Q: What does r²SCAN+rVV10 give for Cu(100) [Fm-3m]/SrBi2Ta2O9(100) [Cmc2_1]?
A: The minimum interfacial distance is 1.92 angstrom and the interface dipole (ID) is -1.01 eV.

Q: What does r²SCAN+rVV10 give for BN(0001) [P6_3/mmc]/BaAu2P4(001) [Fddd], fit 2?
A: The minimum interfacial distance is 3.28 angstrom.